First-principles data

According to r2SCAN+rVV10//rev-vdW-DF2, CH2CHCH* dissociation to CHCHCH* + H* on Si-terminated RhSi(011), a MnP-type structure indexed with b < a < c (remark: not checked against measurements) has a reaction energy with each species adsorbed separately of 0.20 eV.
According to rev-vdW-DF2//r2SCAN+rVV10, the reaction O-H* + HfI4 → O-HfI3* + HI at a full inhibitor layer of butylphosphonic acid (bound by BuPO3H2 + OH* → PC4H10O3* + H2O; 3.4 per nm²) on a-SiO2 with an OH site density of 4.1 sites/nm² (1.45 nm² cell) (remark: not checked against measurements; one patch of a glass that a learned potential made; the separated products may be too high; the slab has a lower form) has a reaction energy including product desorption, relative to the separated reactants of 0.59 eV.